| formula | symmetry | system | functional | remark | result |
|---|---|---|---|---|---|
| ordered TaSe$_{0.75}$S$_{1.25}$ | Cm, monoclinic | Cm ordered phase, 50% dissimilar pairs | HISS+SOC | - | density of states within about 0.4 eV of the Fermi level 0.362 states/eV per atom |
| In$_4$NPAs$_2$ | P-4m2, tetragonal | - | WC | - | volume 24.3 Å³ per atom |
| V3In | P4/mmm | on the lattice of Nb3In | MACE-MPA-0 (machine-learned potential) | - | shear modulus (Hill average) 19.96 GPa; Young's modulus (Hill average) 39.26 GPa; elastic constant C11 18.48 GPa; elastic constant C12 2.33 GPa; elastic constant C13 4.73 GPa; elastic constant C33 77.56 GPa |
| AuAgPt$_6$ | P4/mmm, tetragonal | (001) biaxial strain, ε$_∥$ = +3%, ε$_⊥$ = 0 | DFT (PBEsol) | - | density of states within about 0.2 eV of the Fermi level 1.002 states/eV per atom; mean in-plane stress, positive in tension 12.88 GPa |
| RuNi3Al4 | P4/mmm | - | MACE-MPA-0 (machine-learned potential) | - | elastic constant C44 117.3 GPa; Poisson's ratio (Hill average) 0.300; longitudinal speed of sound in a polycrystal 6.690 km/s; transverse speed of sound in a polycrystal 3.576 km/s; elastic Debye temperature 513.5 K |
| Pd$_2$Co$_2$GeSi | P4mm, tetragonal | - | DFT (r2SCAN) | doubtful | volume 14.0 Å³ per atom |
| VCa$_2$O$_4$ | Pbam, orthorhombic | ferromagnetic | BLYP | - | computed band gap 0.45 eV |
| CdPb$_4$S$_2$Se$_3$ | R3m, rhombohedral | at a pressure of 4 GPa | hybrid DFT (HSE06) | - | computed band gap 0.71 eV |
| Rh$_5$Ir$_3$ | P4/mmm, tetragonal | - | RPA@r2SCAN | - | energy of formation -0.01 eV per atom |
| LiZnBN2 | I-4m2 | - | DFT (LDA) | - | hole mass (harmonic mean over directions) 0.853 m_e; shear modulus (Hill average) 23.65 GPa; Young's modulus (Hill average) 66.11 GPa; elastic constant C11 138.6 GPa; elastic constant C12 63.31 GPa |
| Cu$_2$Ca$_2$AsSb | Ama2, orthorhombic | - | PET-OMAD-S (machine-learned potential) | - | energy of formation -0.74 eV per atom |
| MoRhCo | P21/m | - | DFT (PBEsol) | - | density of states within about 0.2 eV of the Fermi level 0.994 states/eV per atom; shear modulus (Hill average) 132.9 GPa; Young's modulus (Hill average) 346.1 GPa; Poisson's ratio (Hill average) 0.302; longitudinal speed of sound in a polycrystal 6.499 km/s; transverse speed of sound in a polycrystal 3.461 km/s |
| ZnPt$_5$ | P4/mmm, tetragonal | - | AM05 | - | density of states within about 0.2 eV of the Fermi level 1.284 states/eV per atom |
| zinc hexafluorotitanate | Fm-3m, cubic | at a pressure of 12 GPa | DFT (PBEsol) | - | volume 13.3 Å³ per atom |
| Cd$_4$Mg$_4$S$_7$Se | P3m1, trigonal | - | hybrid DFT (HSE06) | - | computed smallest direct gap 2.830 eV; hole mass (harmonic mean over directions) 0.644 m_e |
| PbTi$_5$ | Cmmm, orthorhombic | +1% biaxial strain parallel to (001) | DFT (r2SCAN) | - | longest distance from Ti to its first shell of neighbours 3.131 Å; strain normal to the (001) plane -1.300 % |